DFT (r2SCAN) run on La₃Co₄Ge₄ (space group I4̄3m) finished: 5d-projected electron count per La site in the occupied bands = 2.3, La 5d-band center vs. E_F (occupied states) = -2.69 eV, 4f-projected electron count per La site in the occupied bands = 0.2, La 4f-band center vs. E_F (occupied states) = -1.65 eV, 3d-projected electron count per Co site in the occupied bands = 7.9, Co 3d-band center vs. E_F (occupied states) = -1.90 eV
r2SCAN+U run on aeschynite-type YCrWO₆ finished: 4d-projected electron count per Y site in the occupied bands = 1.1, Y 4d-band center vs. VBM (occupied states) = -3.78 eV, 3d-projected electron count per Cr site in the occupied bands = 4.0, Cr 3d-band center vs. VBM (occupied states) = -2.11 eV, 5d-projected electron count per W site in the occupied bands = 3.0, W 5d-band center vs. VBM (occupied states) = -5.17 eV
r2SCAN+rVV10 run on KTe₂I₈ (space group C2/m) finished: 3p-projected electron count per K site in the occupied bands = 6.0, K 3p-band center vs. E_F (occupied states) = -14.12 eV, 5s-projected electron count per Te site in the occupied bands = 2.0, Te 5s-band center vs. E_F (occupied states) = -12.00 eV, 5p-projected electron count per Te site in the occupied bands = 3.4, 5p-projected electron count per I site in the occupied bands = 5.2
DFT (r2SCAN) run on YPt₃ (space group P6₃/mmc) finished: 4d-projected electron count per Y site in the occupied bands = 2.2, Y 4d-band center vs. E_F (occupied states) = -3.13 eV, 5d-projected electron count per Pt site in the occupied bands = 9.0, Pt 5d-band center vs. E_F (occupied states) = -2.99 eV
DFT (r2SCAN) run on Ba₄Ti₂IrO₁₀ (space group Cmce) finished: 5p-projected electron count per Ba site in the occupied bands = 5.9, Ba 5p-band center vs. VBM (occupied states) = -12.07 eV, 3d-projected electron count per Ti site in the occupied bands = 2.0, Ti 3d-band center vs. VBM (occupied states) = -4.17 eV, 5d-projected electron count per Ir site in the occupied bands = 6.7, Ir 5d-band center vs. VBM (occupied states) = -3.72 eV
r2SCAN+rVV10 run on La8Ge3SbTe4 (space group R-3m) finished: 5d-projected electron count per La site in the occupied bands = 2.0, 4f-projected electron count per La site in the occupied bands = 0.1, La 4f-band center vs. E_F (occupied states) = -1.71 eV, 4s-projected electron count per Ge site in the occupied bands = 1.4, Ge 4s-band center vs. E_F (occupied states) = -7.47 eV, 4p-projected electron count per Ge site in the occupied bands = 3.1
r2SCAN+rVV10 run on Sn₂BiSb₂ (space group R3̄m) finished: 6p-projected electron count per Bi site in the occupied bands = 2.9, Bi 6p-band center vs. E_F (occupied states) = -3.15 eV, 5s-projected electron count per Sb site in the occupied bands = 1.7, Sb 5s-band center vs. E_F (occupied states) = -9.22 eV, 5p-projected electron count per Sb site in the occupied bands = 3.3, Sb 5p-band center vs. E_F (occupied states) = -2.95 eV
r2SCAN+rVV10 run on Tl₃IrF₇ (space group Cm) finished: 6s-projected electron count per Tl site in the occupied bands = 1.8, Tl 6s-band center vs. VBM (occupied states) = -3.15 eV, 6p-projected electron count per Tl site in the occupied bands = 0.5, Tl 6p-band center vs. VBM (occupied states) = -3.89 eV, 5d-projected electron count per Ir site in the occupied bands = 6.5, Ir 5d-band center vs. VBM (occupied states) = -3.38 eV
DFT (r2SCAN) run on Y₃Mg₃ZnGa₂ (space group P6̄2m) finished: 4p-projected electron count per Ga site in the occupied bands = 3.0, Ga 4p-band center vs. E_F (occupied states) = -1.55 eV
DFT (r2SCAN) run on Ta5Si3N (space group P63/mcm) finished: 5d-projected electron count per Ta site in the occupied bands = 4.1, Ta 5d-band center vs. E_F (occupied states) = -3.46 eV, 3p-projected electron count per Si site in the occupied bands = 2.9, Si 3p-band center vs. E_F (occupied states) = -4.40 eV, 2p-projected electron count per N site in the occupied bands = 4.1, N 2p-band center vs. E_F (occupied states) = -6.33 eV
DFT (r2SCAN) run on FeRh₅Ga₄ (space group P4/mmm) finished: 3d-projected electron count per Fe site in the occupied bands = 6.4, Fe 3d-band center vs. E_F (occupied states) = -4.02 eV, 4d-projected electron count per Rh site in the occupied bands = 8.4, Rh 4d-band center vs. E_F (occupied states) = -3.25 eV, 4s-projected electron count per Ga site in the occupied bands = 1.0, Ga 4s-band center vs. E_F (occupied states) = -8.26 eV
DFT (r2SCAN) run on La17Al4Ge9N33 (space group F-43m) finished: 4s-projected electron count per Ge site in the occupied bands = 0.8, Ge 4s-band center vs. VBM (occupied states) = -9.47 eV, 4p-projected electron count per Ge site in the occupied bands = 1.2, Ge 4p-band center vs. VBM (occupied states) = -3.84 eV, 2p-projected electron count per N site in the occupied bands = 4.2, N 2p-band center vs. VBM (occupied states) = -1.87 eV
DFT (r2SCAN) run on Mg₃In₄Sn₄ (space group C2/m) finished: 5p-projected electron count per Sn site in the occupied bands = 2.9, Sn 5p-band center vs. E_F (occupied states) = -2.84 eV
DFT (r2SCAN) run on Sc₇BiP₅ (space group Cmcm) finished: 3d-projected electron count per Sc site in the occupied bands = 1.8, Sc 3d-band center vs. E_F (occupied states) = -2.56 eV, 6s-projected electron count per Bi site in the occupied bands = 1.7, Bi 6s-band center vs. E_F (occupied states) = -11.25 eV, 6p-projected electron count per Bi site in the occupied bands = 4.0, Bi 6p-band center vs. E_F (occupied states) = -2.78 eV
r2SCAN+rVV10 run on C2H3CuN4 (space group P21/c) finished: 3d-projected electron count per Cu site in the occupied bands = 9.7, Cu 3d-band center vs. VBM (occupied states) = -1.01 eV, 2p-projected electron count per C site in the occupied bands = 2.0, C 2p-band center vs. VBM (occupied states) = -6.64 eV, 2p-projected electron count per N site in the occupied bands = 3.6, N 2p-band center vs. VBM (occupied states) = -5.99 eV
r2SCAN+U run on KPbCr₂F₉ (space group Pnma) finished: 3p-projected electron count per K site in the occupied bands = 6.0, K 3p-band center vs. VBM (occupied states) = -11.03 eV, 6s-projected electron count per Pb site in the occupied bands = 1.9, Pb 6s-band center vs. VBM (occupied states) = -5.01 eV, 6p-projected electron count per Pb site in the occupied bands = 0.6, Pb 6p-band center vs. VBM (occupied states) = -4.04 eV